GGA-PBEsol gives cubic In₂O₃ [#206] (bixbyite structure, shear on (011) along [100], other stress components relaxed) (remark: not checked against measurements; earlier instabilities weren't tested) an engineering shear strain at the peak stress of 24.5 %.

PBEsol on r2SCAN geometries gives Y on V's site in VN [P-6m2] (remark: not checked against measurements; a structure wasn't relaxed in its final electronic state) a solution energy (against bulk Y and bulk V) of 3.87 eV.

r2SCAN+rVV10 predicts that a 6-layer stack of BN in Ab Bc Ca Bc Ab Bc stacking (stacking order: bottom → top, anions: uppercase) (remark: not checked against measurements) has an interlayer binding energy (per interface) of 21.71 meV/Å².

a mean-field microkinetic model on RPBE//rev-vdW-DF2 (worse than guessing on published processes) gives the MoH2(EtCp)2/H₂ thermal ALD process for Mo on Mo(110) (doses: 10 Pa for 2 s then 100 Pa for 10 s, with 5 s purges) (remark: this model missed its lab check; the precursor already loosens a ligand as it lands; the model has no sink for the precursor's carbon, so any that stays limits growth; unlimited, CVD-like growth from an endless supply of gas, with solid Mo2C favoured; not yet steady) a net Mo growth per cycle (100 °C) of 0.17 atoms/nm².